| crystal | symmetry | system | method | result |
|---|---|---|---|---|
| KBiSn2O6 | No. 146 | fixed KBiTi2O6 cell | GGA-PBEsol | median of the optical transition energies 7.410 eV |
| Mo3Pt5 | No. 55 | - | r2SCAN+D3(BJ) | mean atomic volume 15.0 Å^3/atom |